A Si dangling bond (backed by two Si and one Ge, a model of the Pb1 centre) with added O near the interface of SiO₂ on pseudomorphic Si₀.₇₅Ge₀.₂₅(001) with the in-plane lattice constant of Si (1.0 Å into the Si0.75Ge0.25 from interface 1) was studied in TASK (remark: one site in one model; a lower structure may be missing; the passivant also bonds to other atoms; its rebonding leaves an atom further out short of a bond; its depth differs with its charge; the same calculation in HSE06 missed its lab check), where its transition level above valence band of Si0.75Ge0.25 (0/-1) equals 0.59 eV.